- Mn5CoGa2 (space group P-4m2): r²SCAN largest local moment 3.67 μB, magnetisation μ0M 0.17 T, modulus of the electron spin polarization P(EF) 3 %